DFT results

compound; symmetry; system; method; remark; ⟨τ_ph-def⁻¹⟩ at 0.5 THz (IFC perturbation only) [ns⁻¹]; ⟨τ_ph-def⁻¹⟩ at 1 THz (IFC perturbation only) [ns⁻¹]; ⟨τ_ph-def⁻¹⟩ at 1.5 THz (IFC perturbation only) [ns⁻¹]
IGZO (ZnInGaO₄); R3m; Zn-site Ti, ordered model, q = +2, n_def = 1×10²⁰ cm⁻³, without phonon-carrier scattering; PBEsol (partly with r²SCAN force constants) + T-matrix and Boltzmann transport; "the same calculation in r2SCAN missed its lab check on dopants that give free carriers; the defect's scattering is probably a little low; the real, disordered material conducts heat much less well"; 0.013; 0.30; 2.5